| Formula | Case | Functional | Remark | Result |
|---|---|---|---|---|
| a 6-atom Mn cluster on Al(111) | lowest form found, unreacted with the surface | PBEsol | the same calculation in r2SCAN+rVV10 missed its lab check; a larger cell may hold a lower, longer shape; rests on an intact structure that is metastable against reacting with the surface; a cluster reacted with the surface in this method | binding energy per atom relative to isolated adatoms (positive = bound) 0.82 eV; energy required to detach a single atom from the cluster onto the bare surface as an isolated adatom 1.05 eV; per-atom atomization energy of the supported cluster, to free atoms and the bare surface 3.34 eV; E_4 + E_2 − E<sub>N</sub> (adsorbed clusters, N the total number of atoms) 1.48 eV; E_3 + E_3 − E<sub>N</sub> (adsorbed clusters, N the total number of atoms) 0.99 eV |
| adsorbed niobium cluster of 4 atoms on single-layer WS<sub>2</sub> | lowest form found, unreacted with the surface | PBEsol | the same calculation in r2SCAN+rVV10 missed its lab check; the intact adatom is only metastable | binding energy per atom relative to isolated adatoms (positive = bound) 2.33 eV; energy required to detach a single atom from the cluster onto the bare surface as an isolated adatom 3.00 eV |
| adsorbed rhenium cluster of 6 atoms on single-layer MoS<sub>2</sub> | lowest form found, unreacted with the surface | HSE06+D3(BJ)//r2SCAN+rVV10 | the same calculation in r2SCAN+rVV10 missed its lab check; the intact adatom is only metastable | binding energy per atom relative to isolated adatoms (positive = bound) 2.83 eV |
| Zn_6 cluster on α-cristobalite SiO<sub>2</sub>(101) (2.4 OSiMe3/nm², 2.4 OH/nm²) | lowest form found, unreacted with the surface | HSE06+D3(BJ)//r2SCAN+rVV10 | the same calculation in r2SCAN+rVV10 missed its lab check; an atom lies within the surface; may include a change of the surface itself; includes the cost of raising sunken adatoms to the surface | binding energy per atom relative to isolated adatoms (positive = bound) 0.00 eV |
| MgO(100)-supported Fe_3 cluster (bare support) | lowest form found, unreacted with the surface | r2SCAN+rVV10 | this method missed its lab check; its magnetic state differs between methods; the flat form isn't level | binding energy per atom relative to isolated adatoms (positive = bound) 0.54 eV; energy required to detach a single atom from the cluster onto the bare surface as an isolated adatom 1.11 eV; E/atom above the bulk metal 2.64 eV; per-atom atomization energy of the supported cluster, to free atoms and the bare surface 2.24 eV |
| Sn cluster with 6 atoms on H-covered Si(111), at one H per top Si atom | lowest form found, unreacted with the surface | r2SCAN+rVV10 | this method missed its lab check; the intact adatom is only metastable | binding energy per atom relative to isolated adatoms (positive = bound) 1.95 eV |
| cluster of 3 Mn atoms on Ta(110) | lowest form found, unreacted with the surface | r2SCAN+rVV10 | this method missed its lab check | binding energy per atom relative to isolated adatoms (positive = bound) 0.07 eV; energy required to detach a single atom from the cluster onto the bare surface as an isolated adatom 0.16 eV; per-atom atomization energy of the supported cluster, to free atoms and the bare surface 3.51 eV |
| cluster of 6 Ag atoms on Rh(111) | lowest form found, unreacted with the surface | RPBE | the same calculation in r2SCAN+rVV10 missed its lab check | binding energy per atom relative to isolated adatoms (positive = bound) 0.14 eV; energy required to detach a single atom from the cluster onto the bare surface as an isolated adatom 0.21 eV; E/atom above the bulk metal -0.09 eV; per-atom atomization energy of the supported cluster, to free atoms and the bare surface 2.11 eV; E_4 + E_2 − E<sub>N</sub> (adsorbed clusters, N the total number of atoms) 0.31 eV; E_3 + E_3 − E<sub>N</sub> (adsorbed clusters, N the total number of atoms) 0.28 eV |
| supported Sb_3 cluster on NH<sub>2</sub>- and NH-covered β-Si<sub>3</sub>N<sub>4</sub>(10-10) (4.5 and 4.5 per nm², respectively) | lowest form found, unreacted with the surface | PBEsol | the same calculation in r2SCAN+rVV10 missed its lab check | binding energy per atom relative to isolated adatoms (positive = bound) 1.81 eV; per-atom atomization energy of the supported cluster, to free atoms and the bare surface 2.37 eV |
| cluster of 5 Mn atoms on Pt(111) | lowest form found, unreacted with the surface | RPBE | the same calculation in r2SCAN+rVV10 missed its lab check | binding energy per atom relative to isolated adatoms (positive = bound) -0.08 eV; energy required to detach a single atom from the cluster onto the bare surface as an isolated adatom -0.08 eV; per-atom atomization energy of the supported cluster, to free atoms and the bare surface 3.45 eV; E_3 + E_2 − E<sub>N</sub> (adsorbed clusters, N the total number of atoms) -0.08 eV |
| cluster of 3 Mn atoms on a single layer of 1T-HfS<sub>2</sub> | lowest form found, unreacted with the surface | rev-vdW-DF2 | the same calculation in r2SCAN+rVV10 missed its lab check; its magnetic state differs between methods; the flat form isn't level | binding energy per atom relative to isolated adatoms (positive = bound) -0.23 eV; energy required to detach a single atom from the cluster onto the bare surface as an isolated adatom -0.07 eV; per-atom atomization energy of the supported cluster, to free atoms and the bare surface 2.45 eV |
| Re_2 on β-Mo<sub>2</sub>N-structured tetragonal W<sub>2</sub>N(001), bare surface | lowest form found, including any reaction with the surface | r2SCAN+rVV10 | this method missed its lab check; it reacts with the surface, and a lower structure may well be missing; the slab's magnetism may be an artefact; the surface is metastable, as it has a lower form | binding energy per atom relative to isolated adatoms (positive = bound) 0.05 eV; E/atom above the bulk metal 0.53 eV; per-atom atomization energy of the supported cluster, to free atoms and the bare surface 7.43 eV |